Computed values

compound  case  functional  remark  result
C_O with added H near the a-Al₂O₃/a-InGaZn₄O₇ interface  in the amorphous InGaZn₄O₇, 1.9 Å away from interface 1  r2SCAN meta-GGA  one site in one model; one charge is only metastable; the glass itself may hold the carrier; the passivant doesn't stay bonded at the defect; includes a wider rearrangement of the stack; an unsure charge correction; the same calculation in HSE06 missed its lab check  +7/+5 trap level above the valence band edge of amorphous InGaZn₄O₇ 1.68 eV; +7/0 trap level above the valence band edge of amorphous InGaZn₄O₇ 1.35 eV
nitrogen on the oxygen site near the interface of a-HfO₂ on a-InGaZn₄O₇  interface 2, depth 1.7 Å into a-HfO₂, 3 hafnium neighbors  HISS  one site in one model; one charge is only metastable; includes a wider rearrangement of the stack; not converged with the cell's size; the same calculation in HSE06 missed its lab check  +4/+3 trap level above the valence band edge of amorphous InGaZn₄O₇ 3.78 eV